compound; symmetry; method; specific capacity Q at full Li insertion [mAh/g]; mean potential for lithium intercalation [V]
YFeF6; R-3; r²SCAN+U; 101; 3.11